Calculated properties

monoclinic MnFe3B4 [C2/c, No. 15]
functional: MACE-MPA-0 (machine-learned potential)
volume: 7.8 Å3/atom

tetragonal Ca2ZrO4 [I4/mmm, No. 139]
functional: r²SCAN
remark: doubtful
electron effective mass m*: 0.55 m_e

Ba3Cu2P4 [C2/m], on the lattice of Ba3Ag2P4
functional: GGA-PBEsol
average nearest-neighbor distance ⟨dNN⟩: 2.606 Å
average nearest-neighbor distance at the 3-coordinate Cu site: 2.366 Å

trigonal ordered VMoSe0.5Te3.5 [P3m1, No. 156], on the lattice of W2Mo2SeTe7
functional: rev-vdW-DF2
average nearest-neighbor distance ⟨dNN⟩: 2.684 Å
average nearest-neighbor distance at the 6-coordinate V site: 2.690 Å